Calculated properties

cluster of 4 Mn atoms on a MoTe₂ monolayer, most stable structure located, not reacted with the substrate
functional: rev-vdW-DF2
remark: the same calculation in r2SCAN+rVV10 missed its lab check; an atom lies within the surface; includes the cost of raising sunken adatoms to the surface; rests on an intact structure that is metastable against reacting with the surface
binding energy per atom against isolated adatoms (positive if bound): -1.22 eV
energy to detach one atom as an isolated adatom: -1.81 eV

amorphous phase of In-Ga-Zn-O with 2:1:2 cation stoichiometry, O atom (bonded to 3 In and 1 Ga; 3.12 Å from the defect) at an O vacancy holding one H (charge -1; as H on metal; the missing O was bonded to 3 In and 1 Ga; nearest metals Ga at 1.8 Å, In at 2.2 Å, In at 2.4 Å, In at 2.5 Å and Ga at 3.4 Å)
functional: DFT (r2SCAN)
remark: not checked against measurements; a learned potential made the glass; it may ionize in a larger cell; metals trap two of the electrons, and in HSE06 such forms are almost never as stable as charge +1; without the cell's charged background, about 0.2 eV higher per unit of positive charge; with the core hole its sign may differ
initial-state O 1s binding-energy shift (relative to its element's mean in the defect-free film): 0.30 eV
initial-state O 1s binding-energy shift (relative to the same atom without the defect): 0.03 eV

OH⁻/N(CH₃)₄⁺-driven aqueous cleavage of the Si-O bond in the SiO_xN_y model cluster Si(NH₂)(OH)₂-OSiH₃, associative reaction path, 1 M etchant as a preformed complex, 3 added explicit waters
functional: r2SCAN-D4/SMD//B3LYP-D4
remark: this method missed its lab check; in ωB97M-V/SMD it lies below a neighboring minimum, so is no barrier from that side
Gibbs energy of the third transition state relative to the separated reactants (H transfer, 25 °C): -16.9 kJ/mol

CF₃C(O)₂CHC(CF₃)O* + O* -> CF₃C(O)₂CC(CF₃)O* + OH* on Ir (100)
functional: optB88-vdW//rev-vdW-DF2
remark: the same calculation in rev-vdW-DF2 missed its lab check
activation barrier from the separately adsorbed reactants: 1.08 eV